At the a mean-field microkinetic model on rev-vdW-DF2 (worse than guessing on published processes) level, thermal NiSi2 ALD on Si-terminated NiSi2(111) with Ni(iPr2DAD)2 as the nickel source and Si2H6 as the subsequent co-reactant (doses: 10 Pa for 2 s then 100 Pa for 10 s, with 5 s purges, iPr-dad: 1,4-diisopropyl-1,4-diazabutadiene) (remark: this model missed its lab check; growth from the precursor alone may be false; the model has no sink for the precursor's carbon, so any that stays limits growth; unlimited, CVD-like growth from an endless supply of gas, with solid C favoured) shows a net areal density of Ni atoms added per cycle at 400 °C of 0.68 atoms/nm² and a net areal density of Si atoms added per cycle at 400 °C of 1.4 atoms/nm². At the a mean-field microkinetic model on RPBE//rev-vdW-DF2 (worse than guessing on published processes) level, thermal ABC-type ALD of NiSi (A = NiCl2, B = Si2Cl6, C = H2) on Ni/Si-terminated NiSi(111) (doses: 10 Pa for 2 s then 100 Pa for 10 s then 100 Pa for 10 s, with 5 s purges) (remark: this model missed its lab check; growth from the precursor alone may be false; no growth of NiSi; that may be false, as this functional puts deposition too far uphill; not yet steady; a gap in growth may be false, as a full layer can jam in the model) shows a net areal density of Ni atoms added per cycle at 300 °C of 0.020 atoms/nm², a net areal density of Si atoms added per cycle at 300 °C of 0.00 atoms/nm², a net areal density of Ni atoms added per cycle at 400 °C of 0.056 atoms/nm² and a net areal density of Si atoms added per cycle at 400 °C of -0.0073 atoms/nm².